First-principles data

transition-state theory on PBEsol with r²SCAN+rVV10's prefactor run on single Co adatom on the Cu(111) surface alloy with 25 at.% Sb in the outermost layer (remark: not checked against measurements; the added element's arrangement is assumed; the prefactor is assumed, and may be tenfold off) finished: rate per path of the adatom exchange mechanism with a surface-layer atom at 25 °C = 26 s⁻¹, rate per path of the adatom exchange mechanism with a surface-layer atom at 100 °C = 4100 s⁻¹, rate per path of the adatom exchange mechanism with a surface-layer atom at 250 °C = 1.3e+06 s⁻¹, rate per path of the adatom exchange mechanism with a surface-layer atom at 400 °C = 3.2e+07 s⁻¹